First-principles data

cubic IrRhIn2 [Fm-3m]
functional: HSE
near-Fermi-level density of states (DOS, window half-width ≈ 0.4 eV): 0.416 states/eV per atom

Hf2Mo2C3Si [P3m1], P substituting for C (site 1 of 6), 5.56% P
functional: GGA-PBEsol
near-Fermi-level density of states (DOS, window half-width ≈ 0.4 eV): 0.389 states/eV per atom

tetragonal Hf2Ni2Sn [P4_2/mnm]
functional: r²SCAN+rVV10
near-Fermi-level density of states (DOS, window half-width ≈ 0.4 eV): 0.420 states/eV per atom

rhombohedral Pt2AgSn4 [R-3m], Al-for-Sn substitution (Al_Sn) (4-fold site), 1/16 substitution
functional: r²SCAN-L
near-Fermi-level density of states (DOS, window half-width ≈ 0.4 eV): 0.361 states/eV per atom

tetragonal Ca2TaPt3Ge4 [P-4m2]
functional: r²SCAN
near-Fermi-level density of states (DOS, window half-width ≈ 0.4 eV): 0.380 states/eV per atom

trigonal Ba3LaTa2O9 [P-3m1], Ti-for-Ta substitution (Ti_Ta), 1/6 substitution
functional: r²SCAN
near-Fermi-level density of states (DOS, window half-width ≈ 0.4 eV): 0.214 states/eV per atom

triclinic Sc6PtP2Se3 [P-1]
functional: optPBE-vdW
near-Fermi-level density of states (DOS, window half-width ≈ 0.4 eV): 0.514 states/eV per atom

monoclinic Nb6Si5 [C2/c]
functional: r²SCAN+SOC
near-Fermi-level density of states (DOS, window half-width ≈ 0.4 eV): 0.496 states/eV per atom

monoclinic Ba3Pd2Zn4 [C2/m], Ni-for-Zn substitution (Ni_Zn) (next to 1 Pd and 2 Zn), 1/12 substitution
functional: GGA-PBEsol
near-Fermi-level density of states (DOS, window half-width ≈ 0.4 eV): 0.583 states/eV per atom

tetragonal Mo3Si4 [I4/mmm], neutral Mo-on-Si antisite defect (Mo_Si) (10-fold site), 35-atom supercell
functional: r²SCAN
near-Fermi-level density of states (DOS, window half-width ≈ 0.4 eV): 0.302 states/eV per atom

cubic PdZn7 [Fm-3m], Co-for-Pd substitution (Co_Pd), 1/4 substitution
functional: optB88-vdW
remark: doubtful
near-Fermi-level density of states (DOS, window half-width ≈ 0.4 eV): 0.269 states/eV per atom

tetragonal ScCu4ZnAl2 [P4/mmm]
functional: DFT-LDA
near-Fermi-level density of states (DOS, window half-width ≈ 0.4 eV): 0.384 states/eV per atom